Ca2GeP2 [Cmc21] | r2SCAN | harmonic average of the effective mass of holes over crystal directions 0.268 m0